When Cu$_{2}$Al$_{2}$GeO$_{6}$ (C2/m, monoclinic) is calculated with SevenNet-l3i5 (machine-learned potential), the bulk modulus B$_{0}$ is 129 GPa.

We ran PET-OMat-S (machine-learned potential) on TiCo$_{2}$PtSi$_{5}$ (P3m1, trigonal) and found that its bulk modulus B$_{0}$ is 162 GPa.

When Mg2AgF5 (Cmcm) is calculated with PBE0-1/3, the bulk modulus B$_{0}$ is 74 GPa.

When Cd$_{3}$InTa$_{2}$Pd$_{18}$ (I4mm, tetragonal) is calculated with PET-OMAD-S (machine-learned potential), the bulk modulus B$_{0}$ is 169 GPa.

We ran PBEsol on Hf$_{4}$ZrN$_{4}$ (I4/m, tetragonal) and found that its bulk modulus B$_{0}$ is 240 GPa.

We ran SevenNet-l3i5+D3(BJ) (machine-learned potential) on In$_{2}$Al$_{3}$P$_{5}$ (R3m, rhombohedral) and found that its bulk modulus B$_{0}$ is 71 GPa.

We ran EAM (force field) on CoAu$_{3}$ (I4/mmm, tetragonal) (remark: not the ground state) and found that its bulk modulus B$_{0}$ is 180 GPa.

When In$_{3}$Al$_{2}$Sb$_{4}$As (Imm2, orthorhombic) is calculated with PET-OMat-S (machine-learned potential), the bulk modulus B$_{0}$ is 44 GPa.